Calculated properties

| Crystal | Symmetry | Case | Method | Mean initial-state EB(O 1s) [eV] | Initial-state ΔEB of O 1s (max − min over sites) [eV] |
|---|---|---|---|---|---|
| BiRuO4 | C2/c | element: O | r2SCAN, initial state alone | 528.38 | 0.11 |